Calculated properties

Calculations on a (010)-oriented orthorhombic CdAlSbSe surface [Pca21, no. 29] with band alignment in G0W0 (on r2SCAN's bands) yield an E_vac − E_VBM at the G0W0 level of 5.90 eV and a G0W0 electron affinity of the most stable surface of 3.88 eV.
With band alignment in G0W0 (on r2SCAN's bands), we obtain for the (110) surface of Cd3ZnSe4 [P-43m] an E_vac − E_VBM at the G0W0 level of 6.85 eV and a G0W0 electron affinity of the most stable surface of 4.96 eV.
With band alignment in G0W0 (on r2SCAN's bands), we obtain for a (010)-oriented monoclinic Zn2BeTe3 surface [Cc, no. 9] (against: water) an E_vac − E_VBM at the G0W0 level of 6.24 eV, a depth of the G0W0 quasiparticle conduction band edge below the vacuum level of 3.04 eV, a height of the G0W0 conduction band minimum above the proton reduction level at pH 7 of 0.98 eV, an E(O2/H2O) − E_VBM (G0W0, pH 7) of 0.99 eV and a G₀W₀ minimum band-edge margin for overall water splitting at neutral pH on the lowest-energy surface of 0.98 eV.
With band alignment in G0W0 (on r2SCAN's bands), we obtain for a (001)-oriented Ruddlesden–Popper Ba3Zr2O7 surface an E_vac − E_VBM at the G0W0 level of 5.19 eV and a G0W0 electron affinity of the most stable surface of -0.02 eV.
With band alignment in G0W0 (on r2SCAN's bands), we obtain for a (100)-oriented tetragonal Mg2Cd3TeS4 surface [I-4m2, no. 119] an E_vac − E_VBM at the G0W0 level of 6.41 eV and a G0W0 electron affinity of the most stable surface of 4.18 eV.
With band alignment in G0W0 (on r2SCAN's bands), we obtain for a (011)-oriented monoclinic AsN9 surface [P21/c, no. 14] an E_vac − E_VBM at the G0W0 level of 8.60 eV and a G0W0 electron affinity of the most stable surface of 2.81 eV.
With band alignment in G0W0 (on r2SCAN's bands), we obtain for a (100)-oriented orthorhombic BaSm2Se4 surface [Pnma, no. 62] (remark: 4f levels left out) an E_vac − E_VBM at the G0W0 level of 5.37 eV, a depth of the G0W0 quasiparticle conduction band edge below the vacuum level of 2.67 eV, a height of the G0W0 conduction band minimum above the proton reduction level at pH 7 of 1.35 eV, an E(O2/H2O) − E_VBM (G0W0, pH 7) of 0.11 eV and a G₀W₀ minimum band-edge margin for overall water splitting at neutral pH on the lowest-energy surface of 0.11 eV.
With band alignment in G0W0 (on r2SCAN's bands), we obtain for a (102)-oriented tetragonal Cd4TeSeS2 surface [I-4, no. 82] an E_vac − E_VBM at the G0W0 level of 6.77 eV and a G0W0 electron affinity of the most stable surface of 4.89 eV.
With band alignment in G0W0 (on r2SCAN's bands), we obtain for a (100)-oriented monoclinic ordered Sb2Te1.5Se1.5 surface [Cm, no. 8] (remark: from the mean of two unlike faces) an E_vac − E_VBM at the G0W0 level of 5.08 eV and a G0W0 electron affinity of the most stable surface of 5.03 eV.
Calculations on the (120) surface of Ga3SiCN3 [Pmn21] (against: CdTe) with band alignment in G0W0 (on r2SCAN's bands) yield an E_vac − E_VBM at the G0W0 level of 6.68 eV, a depth of the G0W0 quasiparticle conduction band edge below the vacuum level of 2.92 eV, a G0W0 conduction band offset relative to CdTe for the most stable surface of 1.57 eV, a G0W0 hole injection barrier from CdTe at the lowest-energy surface of 0.39 eV and a minimum carrier injection barrier from CdTe in G0W0 of 0.39 eV.
Calculations on the (010) face of orthorhombic Al5O6(BO3) [Cmc21, no. 36] with band alignment in G0W0 (on r2SCAN's bands) (remark: a learned potential puts a cut that couldn't be used 0.18 J/m² lower) yield an E_vac − E_VBM at the G0W0 level of 10.86 eV and a G0W0 electron affinity of the most stable surface of 2.51 eV.
Calculations on the (010) surface of Te2SO7 [Pmn21] with band alignment in G0W0 (on r2SCAN's bands) yield an E_vac − E_VBM at the G0W0 level of 9.84 eV and a depth of the G0W0 quasiparticle conduction band edge below the vacuum level of 4.06 eV.
With band alignment in G0W0 (on r2SCAN's bands), we obtain for the (0001) surface of GaGeTe [R-3m] an E_vac − E_VBM at the G0W0 level of 5.23 eV and a depth of the G0W0 quasiparticle conduction band edge below the vacuum level of 4.12 eV.
With band alignment in G0W0 (on r2SCAN's bands), we obtain for a (011)-oriented monoclinic TlAlI4 surface [P21/c, no. 14] (remark: about 0.3 eV less on a face of like energy) an E_vac − E_VBM at the G0W0 level of 8.03 eV and a G0W0 electron affinity of the most stable surface of 2.65 eV.
Calculations on a (110)-oriented monoclinic Hg2Sb3Cl surface [C2/c, no. 15] (atoms: as cut) with band alignment in G0W0 (on r2SCAN's bands) yield an E_vac − E_VBM at the G0W0 level of 5.50 eV and a depth of the G0W0 quasiparticle conduction band edge below the vacuum level of 4.39 eV.
Calculations on the (0001) surface of Bi2GeS4 [R-3m] with band alignment in G0W0 (on r2SCAN's bands) yield an E_vac − E_VBM at the G0W0 level of 6.47 eV, a depth of the G0W0 quasiparticle conduction band edge below the vacuum level of 5.35 eV, a G0W0 hole injection barrier from CdTe at the lowest-energy surface of 0.18 eV, a minimum carrier injection barrier from CdTe in G0W0 of -0.87 eV and a G0W0 conduction band offset relative to CdTe for the most stable surface of -0.87 eV.